Calculated properties

| Crystal | System | Method | Remark | E<sub>th</sub> (thermochemical, 0 K) [eV] |
|---|---|---|---|---|
| gas-phase ion-pair formation e⁻ + SiCl(NMe2)2 → SiCl(NMe2)⁻ + NMe2⁺ (rearranged) + e⁻ | - | B2GP-PLYP-D3(BJ)//ωB97X-D3(BJ) | not checked against measurements | 7.51 |
| gas-phase dissociative electron attachment e⁻ + SbCl2(OiPr) → SbCl(OiPr) + Cl⁻ | - | r2SCAN-D4//ωB97X-D3(BJ) | not checked against measurements | 0.01 |
| the gas-phase dissociative ionization e⁻ + Cr(CO)4(SMe2) → Cr(CO)4 + Me2S⁺ + 2 e⁻ | - | ωB97M-V//ωB97X-D3(BJ) | not checked against measurements | 9.97 |
| gas-phase dissociative electron attachment e⁻ + Mo(C4H6)(CO)2 → Mo(CO)2⁻ + 1,3-C4H6 | ligand: butadiene | CCSD(T)//ωB97X-D3(BJ) | not checked against measurements | 1.67 |